## MgCdSn₂O₆ (space group R3, rhombohedral), -0.5% (0001) biaxial strain
DFT-PBEsol results
orientationally averaged effective hole mass (harmonic average): 2.071 m_e
strain energy per atom: 0.737 meV atom⁻¹
direction-averaged in-plane stress σip (positive for tension): -1.703 GPa

## GaAl5As6 (space group Pmm2)
PBE0@PBE results
calculated electronic band gap: 2.7 eV

## Na₃AlCSe (space group Ima2, orthorhombic), -2% (001) biaxial strain
HSE06@PBE results
calculated electronic band gap: 1.3 eV

## TaNiSi2 (space group P4/mmm)
DFT-PBE results
remark: doubtful: it includes the strain energy of another functional's geometry
E_f: -0.2 eV atom⁻¹